Neutral interstitial lithium in cubic perovskite MnTlCl3 [Pm-3m] (30-atom supercell) was studied in DFT (PBEsol), where its calculated largest eigenvalue gap in the neighborhood of the Fermi level equals 2.020 eV and its calculated occupied-unoccupied gap equals 0.000 eV.

Within DFT-LDA, a 2D sheet of MoWSSe3 [P21/m] (1-layer) is found to have a calculated Eg (direct) of 1.666 eV.

Within SCAN+rVV10, Fe2CeGe2 [I4/mmm] is found to have a N(E) within ~0.4 eV of EF of 1.289 states/eV per atom.

The (110) face of Tl2PdF6 [Fm-3m] (film thickness 9.0 Å) was studied in HSE03, where its electron affinity (EA) equals 4.8 eV.

Within HSE06 hybrid DFT, a substitutional lithium impurity at the germanium site in TaGe2 [P3212] (1 out of 18) is found to have a N(E) within ~0.4 eV of EF of 0.236 states/eV per atom.

Within HSE06+D3(BJ), WMoNb2Se8 [Pmm2] is found to have a formation enthalpy of -0.8 eV/atom.

Within HSE06 hybrid DFT, Hg9Cd3Mg3P2Te13 [P1] (dopants far apart) is found to have a calculated largest eigenvalue gap in the neighborhood of the Fermi level of 0.600 eV and a calculated occupied-unoccupied gap of 0.000 eV.

A 2D sheet of Bi2ScSbTe6 [Pm] (1-layer) was studied in rVV10, where its cleavage energy Ecl equals 0.4 J m⁻².